Ti-Ru-Fe compound Ti₄RuFe₃ (P4/mmm, No. 123), (110) face, 10.4 Å film
functional: SevenNet-0 (machine-learned potential)
surface energy per unit area: 1.87 J m⁻²

niobium iron germanide (NbFeGe) (Pnma, No. 62), (010) face, 5.7 Å film
functional: HSE12s
remark: doubtful: it includes the strain energy of another functional's geometry
surface energy per unit area: 2.81 J m⁻²

Al2 As2 In1 Sb1(100) slab (I4̄m2, No. 119), 4.2 Å film
functional: DFT-HSE06
surface energy per unit area: 0.52 J m⁻²

Cd5 S2 Se2 Te1(010) slab (Cm, No. 8), 8.6 Å film
functional: PET-OMAD-S (machine-learned potential)
surface energy per unit area: 0.32 J m⁻²

strontium chromium oxide (SrCrO₄) (I4₁/a, No. 88), (001) face, 6.1 Å film
functional: DFT-r2SCAN
surface energy per unit area: 0.46 J m⁻²

NbW4Mo (P3m1), (11-20) surface, 4.5 Å film
functional: DFT-HSE06
remark: doubtful: it includes the strain energy of another functional's geometry
surface energy per unit area: 3.38 J m⁻²

C1 Te2 Y4(001) slab (C2/m, No. 12), 7.3 Å film
functional: DFT-PBEsol
surface energy per unit area: 0.59 J m⁻²

scandium telluride (ScTe₄) (P4/mcc, No. 124), (100) face, 12.6 Å film
functional: r2SCAN+SOC
remark: doubtful: it includes the strain energy of another functional's geometry
surface energy per unit area: 0.16 J m⁻²

Cu-Al compound CuAl₄ (R3̄m, No. 166), (101̄1) face, 7.3 Å film
functional: DFT-PBEsol
surface energy per unit area: 1.05 J m⁻²

Fe-Co-Ni compound Fe₃Co₂Ni (P3m1, No. 156), (112̄0) face, 7.3 Å film
functional: DFT-HSE06
remark: not the ground state; doubtful: it includes the strain energy of another functional's geometry
surface energy per unit area: 1.45 J m⁻²

FePt5 (P-62m), (10-10) surface, 12.4 Å film
functional: HSE03
remark: doubtful: it includes the strain energy of another functional's geometry
surface energy per unit area: 2.08 J m⁻²

La2CoMnO6 (P21/c), (010) surface, 8.1 Å film
functional: PET-OMat-S (machine-learned potential)
surface energy per unit area: 0.96 J m⁻²